Simulation summary

compound & system & theory & remark & result \\
\hline
amorphous Al$_{2}$O$_{3}$ surface with an OH density of 7.2 nm⁻² & reaction O-H* + Ta(NMe2)5 → O-Ta(NMe2)4* + HNMe2 (Ta(NMe2)5 = pentakis(dimethylamido)tantalum), A = 1.11 nm², P = 10 Pa & transition-state theory on rev-vdW-DF2//r2SCAN+rVV10 & this method missed its lab check on sticking probabilities; one patch of a glass that a learned potential made; other bonds change too; the slab has a lower form & log10 of the rate constant of the reverse reaction in s⁻¹ at 250 °C 5.4; lg of the reactive collision probability at the surface at 250 °C 0.0 \\
amorphous HfO$_{2}$ surface with an OH density of 6.7 nm⁻² & reaction O-H* + Ru(tmm)(CO)3 → O-Ru(CO)3(tmm·H)* (Ru(tmm)(CO)3 = tricarbonyl(trimethylenemethane)ruthenium) at a full inhibitor layer of butylphosphonic acid (bound by BuPO3H2 + OH* → PC4H10O3* + H2O; 3.3 per nm²), less one molecule per cell,, A = 1.19 nm², P = 10 Pa & transition-state theory on rev-vdW-DF2//r2SCAN+rVV10 & not checked against measurements; a product has no bond to the surface, and might desorb; from a constrained structure, not a true saddle; one patch of a glass that a learned potential made; the true top may be higher; with estimated vibrations & log10 of the rate constant of the reverse reaction in s⁻¹ at 250 °C 5.5 \\
bare (100) face of TiN & reaction MoOCl4 → MoOCl3* + Cl*, A = 1.16 nm², P = 10 Pa & transition-state theory on r2SCAN+rVV10 & this method missed its lab check on sticking probabilities; other bonds change too & log10 of the rate constant of the reverse reaction in s⁻¹ at 250 °C 3.4 \\
clean (0001) facet of Ru & reaction [C2H3O2]* + AlMe3 → Me* + [C2H3O2]AlMe2* (AlMe3 = trimethylaluminium) at a full inhibitor layer of acetic acid (bound by AcOH → C2H3O2* + ½ H2; 7.6 per nm²), A = 1.57 nm², P = 10 Pa & transition-state theory on r2SCAN+rVV10 & not checked against measurements; a chelated product may be lower; with estimated vibrations & log10 of the rate constant of the reverse reaction in s⁻¹ at 250 °C -1.5 \\
bare W(110) & reaction Hf(NMe2)4 → C8H23HfN4* + H* (by C-H scission; Hf(NMe2)4 = tetrakis(dimethylamido)hafnium) at a full inhibitor layer of ethanol (bound by EtOH → C2H5O* + ½ H2; 6.7 per nm²), less one molecule per cell,, 1.48 nm² cell, gas at 10 Pa & transition-state theory on optB88-vdW//r2SCAN+rVV10 & not checked against measurements; the reference layer relaxed to a lower form; with estimated vibrations & log10 of the rate constant of the reverse reaction in s⁻¹ at 250 °C 12.4; lg of the reactive collision probability at the surface at 250 °C -15.7 \\
clean (111) facet of Cu & reaction BuNH2 → C4H10N* + H* (by C-H scission; BuNH2 = butylamine), A = 0.88 nm², P = 10 Pa & transition-state theory on optB88-vdW//r2SCAN+rVV10 & r2SCAN+rVV10 missed its lab check on sticking probabilities; the product is barely a minimum & log10 of the rate constant of the reverse reaction in s⁻¹ at 250 °C 12.5 \\
clean (110) facet of Mo & reaction Mo(MeCp)(CO)2(NO) → O* + C8H7MoNO2* (Mo(MeCp)(CO)2(NO) = dicarbonyl(methylcyclopentadienyl)(nitrosyl)molybdenum) at a full inhibitor layer of bis(dimethylamino)dimethylsilane (bound by SiMe2(NMe2)2 → SiC6H17N2* + ½ H2; 2.0 per nm²), A = 1.54 nm², P = 10 Pa & transition-state theory on rev-vdW-DF2//r2SCAN+rVV10 & not checked against measurements; a spectator ligand has slipped on or left its metal; from a constrained structure, not a true saddle; the inhibitors move aside, over an unknown barrier; the top may be a constrained point on the way into the layer; with estimated vibrations & log10 of the rate constant of the reverse reaction in s⁻¹ at 250 °C -9.4 \\
amorphous SiO$_{2}$ surface with an OH density of 4.1 nm⁻² & reaction O-H* + Hf(OiPr)4 → O-Hf(OiPr)3* + iPrOH (Hf(OiPr)4 = tetraisopropoxohafnium) at a full inhibitor layer of (dimethylamino)trimethylsilane (bound by SiMe3(NMe2) + H* → SiC3H9* + C2H7N; 2.8 per nm²), less one molecule per cell,, A = 1.45 nm², P = 10 Pa & transition-state theory on r2SCAN+rVV10 & not checked against measurements; from a constrained structure, not a true saddle; one patch of a glass that a learned potential made; the slab has a lower form; with estimated vibrations & log10 of the rate constant of the reverse reaction in s⁻¹ at 250 °C 6.2; lg of the reactive collision probability at the surface at 250 °C -2.0 \\